| Formula | Space group | Case | Functional | Remark | Surface energy [J/m²] | observed |
|---|---|---|---|---|---|---|
| Ti3MoN2 | Imm2 | (100) surface, 4.1 Å film | GGA-PBEsol | - | 2.02 | - |
| bcc iron(111) surface | - | 4.1 Å film | GGA-PBE | - | 2.66 | Fe (Im-3m): mean surface energy 2.17 J/m² |
| trigonal beryllium cadmium mercury selenide (BeCdHgSe<sub>3</sub>) | P3m1 | (11-20) face, 4.1 Å film | PET-MAD-S 1.6 (machine-learned potential) | - | 0.17 | - |
| IrCu | P4/mmm | (110) surface, 11.3 Å film | MACE-MPA-0 (machine-learned potential) | - | 1.91 | - |
| Cs2LiCl3 | Cmcm | (110) surface, 4.2 Å film | GGA-PBE | - | 0.12 | - |
| Ti3AlN4 | P3m1 | (11-20) surface, 8.0 Å film | PET-OMAD-S (machine-learned potential) | - | 1.87 | - |
| trigonal hafnium zirconium nitride (HfZr<sub>2</sub>N<sub>3</sub>) | P-3m1 | (10-10) face, 11.0 Å film | GGA-PBE | doubtful: it includes the strain energy of another functional's geometry | 2.50 | - |
| PtNiAl2 | Pmn21 | (100) surface, 4.1 Å film | PET-OMat-S (machine-learned potential) | - | 1.59 | - |
| orthorhombic dimolybdenum carbide (Mo<sub>2</sub>C) | Pbcn | (010) face, 9.1 Å film | SevenNet-l3i5 (machine-learned potential) | - | 3.23 | - |
| AgCrS2 | R3m | (11-20) surface, 7.1 Å film | r²SCAN | doubtful: it includes the strain energy of another functional's geometry | 0.74 | - |
| rock-salt LuSe | Fm-3m | (110) surface, 4.0 Å film | PET-OMat-S (machine-learned potential) | - | 0.74 | - |
| příbramite (copper antimony diselenide) | - | (010) face, 6.1 Å film | GGA-PBEsol | doubtful: it includes the strain energy of another functional's geometry | 0.49 | - |